Formula	Symmetry	System	Method	Remark	Result
Ru4TaTi3	P4/mmm, no. 123	-	r²SCAN	-	electronic DOS in a window of about ±0.2 eV centered on the Fermi energy 0.378 states/eV per atom
Mg2Hg2Te3Se	Pm	-	GGA-PBEsol	-	average volume per atom 32 A^3/atom
HgK2Cl4	C2/m, no. 12	-	GGA-PBEsol	doubtful	harmonic mean of the directional hole effective masses 1.459 m_e
Sn3Ge7Si6	Cm	-	B3LYP	-	computed maximum gap around the Fermi energy 0.441 eV; computed energy separation between the highest filled and lowest empty states 0.441 eV
SnIrBaGe	P4/nmm, no. 129	-	r²SCAN	-	cell length a 4.223 Å; c-axis lattice parameter 12.13 Å
BaCu8P4	P-1	(100) surface, 10.1 Å film	DFT-LDA	-	work function 4.9 eV
In2Ca2S5	P-3m1, no. 164	-	rVV10	-	incompressibility 42 GPa
Ga4BAs5	R3m, no. 160	-	r²SCAN	-	computed maximum gap around the Fermi energy 0.215 eV; computed energy separation between the highest filled and lowest empty states 0.215 eV
TiSi2C3	Cm	-	SCAN	-	computed maximum gap around the Fermi energy 1.790 eV; computed energy separation between the highest filled and lowest empty states 1.790 eV
PbSr4Te5	I4/mmm, no. 139	-	HSE	-	average volume per atom 37 A^3/atom
(100)-oriented Ag2Zr surface	I4/mmm, no. 139	slab thickness = 3.5 Å	HSE	doubtful: it includes the strain energy of another functional's geometry	surface energy γ 1.6 J/m²
Zn5Sc2Lu4Si	Cm, no. 8	-	MACE-MPA-0 (machine-learned potential)	-	Voigt–Reuss–Hill shear modulus 33.20 GPa; Young's modulus (Voigt–Reuss–Hill average) 85.32 GPa; ω_max(Γ) of the simulation cell 236.7 cm^-1; mixing enthalpy with respect to Cmmm Sc6Zn5Si and Cmmm Lu6Zn5Si 5.432 meV per atom; VRH Poisson's ratio 0.285; longitudinal wave speed cL in a polycrystal 3.741 km s⁻¹
Au6Pd5	C2/m, no. 12	Cu dopant on a Pd site (next to 6 Au and 6 Pd), substituted fraction x = 1/15	HSE	-	electronic DOS in a window of about ±0.4 eV centered on the Fermi energy 0.356 states/eV per atom
ZnCoLa	P-62m, no. 189	-	SevenNet-l3i5 (machine-learned potential)	-	average volume per atom 20 A^3/atom
In2ZnSSe3	P1, no. 1	-	HSE	-	computed maximum gap around the Fermi energy 2.045 eV; computed energy separation between the highest filled and lowest empty states 2.045 eV
Ga2AlBAs4	Cm	(010) surface, 3.8 Å film	r²SCAN+rVV10	-	VBM depth below vacuum 5.6 eV
(100)-oriented ZrNi2Ge2 surface	P4/nmm, no. 129	slab thickness = 5.7 Å	r²SCAN	-	electronic DOS in a window of about ±0.2 eV centered on the Fermi energy 0.707 states/eV per atom
ReSc6O12	R-3, no. 148	-	r²SCAN	-	average volume per atom 11 A^3/atom
Bi2ZnSr6	P31m, no. 157	neutral Sr vacancy (4-fold site), cell size N_atoms = 27	GGA-PBEsol	doubtful: the average over energy may be far from the value at the Fermi level itself, and can even change the other way	electronic DOS in a window of about ±0.4 eV centered on the Fermi energy 0.532 states/eV per atom
MoSCl3	P-1, no. 2	O dopant on a Cl site (site 2 of 3), substituted fraction x = 1/24	DFT-LDA	-	total magnetic moment per cell 7 μB; maximum local spin moment 0.910 μB
Mn3Au4	I4/mmm	(110) surface, 4.7 Å film	GAM	not the ground state	net magnetic moment μ 1.9 μB per atom
Ga4Zn3PtCa2	P-4m2, no. 115	neutral antisite Ga on the Ca sublattice, 30-atom supercell, referenced to the pure elements	GGA-PBEsol	-	defect formation energy 2.4 eV
PdNbTe2	P2_1/c, no. 14	-	rev-vdW-DF2	doubtful: it includes the strain energy of another functional's geometry	formation enthalpy -0.3 eV/atom
Y2IrGa3	P63/mmc	-	GGA-PBEsol	-	lowest optical-branch frequency at the BZ center (negative for an imaginary mode) 87.52 cm^-1